Calculated properties

K2TiF6 (space group P63mc), electrons; HSE06 + spin-orbit coupling (remark: The electrons are so heavy that they may hop rather than move in bands, which the calculation assumes); Seebeck coefficient S at T = 900 K and doping concentration 1e+18 cm⁻³: -924 μV/K; Seebeck coefficient S at T = 900 K and doping concentration 1e+19 cm⁻³: -725 μV/K; Seebeck coefficient S at T = 900 K and doping concentration 1e+20 cm⁻³: -527 μV/K; Seebeck coefficient S at T = 900 K and doping concentration 1e+21 cm⁻³: -327 μV/K
orthorhombic PaRbF6 (space group Cmme, No. 67), CB electrons; r2SCAN + spin-orbit coupling (remark: The electrons are so heavy that they may hop rather than move in bands, which the calculation assumes); Seebeck coefficient S at T = 900 K and doping concentration 1e+18 cm⁻³: -806 μV/K; Seebeck coefficient S at T = 900 K and doping concentration 1e+19 cm⁻³: -607 μV/K; Seebeck coefficient S at T = 900 K and doping concentration 1e+20 cm⁻³: -408 μV/K; Seebeck coefficient S at T = 900 K and doping concentration 1e+21 cm⁻³: -204 μV/K
HoN (space group Fm-3m), electrons; r2SCAN + spin-orbit coupling (remark: The undoped crystal's own electrons and holes change the coefficient by 10 μV/K or more up to 10¹⁸ per cm³ at 600 K and up to 10¹⁹ at 900 K, and the second set's often at heavier doping and lower temperature too. Those values hang on the gap, and on giving electrons and holes the same relaxation time. r2SCAN usually makes a gap too narrow. In the DFT code and without spin-orbit coupling, HSE06 gives these bands a gap of 0.89 eV); Seebeck coefficient S at T = 900 K and doping concentration 1e+18 cm⁻³: -161 μV/K; Seebeck coefficient S at T = 900 K and doping concentration 1e+19 cm⁻³: -253 μV/K; Seebeck coefficient S at T = 900 K and doping concentration 1e+20 cm⁻³: -182 μV/K; Seebeck coefficient S at T = 900 K and doping concentration 1e+21 cm⁻³: -61 μV/K
triclinic C16H14CdN6S4 (space group P-1, No. 2), CB electrons; HSE06 + spin-orbit coupling (remark: The electrons are so heavy that they may hop rather than move in bands, which the calculation assumes); Seebeck coefficient S at T = 900 K and doping concentration 1e+18 cm⁻³: -722 μV/K; Seebeck coefficient S at T = 900 K and doping concentration 1e+19 cm⁻³: -523 μV/K; Seebeck coefficient S at T = 900 K and doping concentration 1e+20 cm⁻³: -323 μV/K; Seebeck coefficient S at T = 900 K and doping concentration 1e+21 cm⁻³: -108 μV/K